DFT results

crystal  symmetry  method  remark  highest-frequency Γ mode without LO–TO splitting [cm^-1]
TiIr2Cu  I4/mmm  PET-OMat-S (machine-learned potential)  without LO-TO splitting  237